Within DFT-PBEsol, the open step along [11-2] on the (111) surface of cubic Cu (copper) (Fm-3m) (obtained from the unreconstructed stepped (354) surface with single-layer steps and 10.1 Å terraces) (remark: such dipoles came out smaller than the few measured ones) is found to have a step dipole moment per period (positive if it lowers the work function) of 0.278 D. Within RPBE on rescaled PBEsol geometries, the step along [001] on the (110) surface of cubic NiAl (nickel monoaluminide) (Pm-3m) (unreconstructed single-layer step, vicinal (210) surface, terrace width 6.1 Å, most stable edge termination in PBEsol at mid-range chemical potentials, lowest-coordinated atom 8-fold Al, excess of 0.5 Al atoms per period relative to bulk plus terraces) (remark: such dipoles came out smaller than the few measured ones) is found to have a step dipole moment per period (positive if it lowers the work function) of 0.200 D. Within RPBE on rescaled PBEsol geometries, the B step (close-packed, with a triangular microfacet) on the N-ended (111) surface of cubic TiN (titanium nitride) (Fm-3m) (single-height step on vicinal (221) with 8.6 Å wide terraces, no reconstruction, PBEsol lowest-energy edge at midpoint chemical potentials, minimum coordination number 3 at N, N-deficient by 0.67 atoms per repeat unit with respect to the bulk and terraces) (remark: such dipoles came out smaller than the few measured ones) is found to have a step dipole moment per period (positive if it lowers the work function) of 1.559 D. Within r²SCAN+rVV10 on rescaled PBEsol geometries, the step along [1-10] on the (110) surface of cubic RuAl (ruthenium aluminide) (Pm-3m) (stepped (3 3 -1) surface, terraces 8.9 Å across, non-reconstructed one-layer step, edge termination of second-lowest PBEsol formation energy with chemical potentials halfway between their limits, most undercoordinated atom Ru (7 neighbors), depleted in Al by 0.5 atoms per repeat length relative to bulk and terraces) (remark: run without spin, though a magnetic state lies lower; such dipoles came out smaller than the few measured ones) is found to have a step dipole moment per period (positive if it lowers the work function) of -0.013 D. The step along [3-31] on the (110) surface of MoSi2 (molybdenum disilicide) (C11b structure, unreconstructed, one layer high, from the vicinal (2 1 -3) surface with terraces 3.4 Å wide) was studied in RPBE on rescaled PBEsol geometries (remark: such dipoles came out smaller than the few measured ones), where its step dipole moment per period (positive if it lowers the work function) equals -0.017 D. Within LDA on rescaled PBEsol geometries, the step along [1-10] on the (110) surface of WSi2 (tungsten disilicide) (C11b structure, unreconstructed, one layer high, from the vicinal (1 1 -1) surface with terraces 7.8 Å wide, lowest-energy edge termination in PBEsol at midway chemical potentials, whose least coordinated atom is Si with 5 neighbours, with 1 more Si atom per period than the crystal and its terraces would have) (remark: such dipoles came out smaller than the few measured ones) is found to have a step dipole moment per period (positive if it lowers the work function) of -0.018 D. Within RPBE on rescaled PBEsol geometries, the step along [-12-10] on the (10-10) surface of hexagonal Ru (ruthenium) (P63/mmc) (monolayer-high step on the unreconstructed (30-31) vicinal surface, 12.7 Å wide terraces with closely spaced top two planes, PBEsol minimum-energy edge termination with 8-fold coordinated Ru as its least coordinated atom) (remark: such dipoles came out smaller than the few measured ones) is found to have a step dipole moment per period (positive if it lowers the work function) of -0.029 D. Within DFT-PBEsol, the step along [01-1] (that of faces tilted towards (111)) on the (211) surface of cubic Mo (molybdenum) (Im-3m) (obtained from the unreconstructed stepped (433) surface with single-layer steps and 6.3 Å terraces) (remark: such dipoles came out smaller than the few measured ones) is found to have a step dipole moment per period (positive if it lowers the work function) of 0.122 D. Within DFT-PBEsol, the B step (close-packed, with a triangular microfacet) on the (111) surface of NiSi2 (nickel disilicide) (fluorite structure, unreconstructed, terrace ending in a whole Si-Ni-Si layer, one layer high, from the vicinal (553) surface with terraces 14.3 Å wide, third lowest-energy edge termination in PBEsol at midway chemical potentials, whose least coordinated atom is Si with 4 neighbours, with 1 more Si atom per period than the crystal and its terraces would have) (remark: rough, as it depends on the slab's thickness; such dipoles came out smaller than the few measured ones) is found to have a step dipole moment per period (positive if it lowers the work function) of -0.356 D. Within LDA on rescaled PBEsol geometries, the open step along [11-2] on the (111) surface of CoSi2 (cobalt disilicide) (fluorite structure, unreconstructed, terraces terminated by a complete Si-Co-Si trilayer, single-layer step, from vicinal (132) with terrace width 7.5 Å, third most stable edge termination in PBEsol at mid-range chemical potentials, lowest-coordinated atom 4-fold Co, Si deficit of 1 per period relative to bulk plus terraces) (remark: such dipoles came out smaller than the few measured ones) is found to have a step dipole moment per period (positive if it lowers the work function) of 0.659 D.